DFT results

| formula | symmetry | functional | remark | result |
|---|---|---|---|---|
| potassium copper oxide (K2CuO3) | Immm, No. 71 | DFT (r2SCAN) | the magnetic order is undecided | total magnetic moment per atom 0.17 Bohr magnetons per atom |
| Sr2ZnAs2 | Ibam | DFT (r2SCAN) | - | calculated density 4.81 g cm⁻³; energy above the convex hull of competing phases -65 meV/atom; cohesive energy Ec 3.31 eV atom⁻¹ |
| GdScRh2 intermetallic | P4/mmm, No. 123 | DFT (PBE) | - | cell volume per atom 20.9 A^3/atom |
| cerium nickel arsenide (CeNiAs2) | P4/nmm, No. 129 | DFT (r2SCAN) | - | formation energy per atom -0.98 eV atom⁻¹ |